Calculated properties

## tetragonal Zr-Ag-Ga compound ZrAgGa2 (P4/mmm), at 3 GPa
r2SCAN results
remark: without LO-TO splitting
highest zone-center phonon: 232 cm-1

## rhombohedral In2CdSiO6 (R3), biaxially strained by +2.25% in the (0001) plane, cell otherwise fixed
PBEsol results
remark: without LO-TO splitting
highest zone-center phonon: 639 cm-1

## monoclinic ordered In1.5Ga0.5NAs (Cm)
PET-MAD-S 1.6+D3(BJ) (machine-learned potential) results
remark: without LO-TO splitting
highest zone-center phonon: 540 cm-1

## Lu2Sn2O7 (Fd-3m)
r2SCAN results
remark: without LO-TO splitting
highest zone-center phonon: 764 cm-1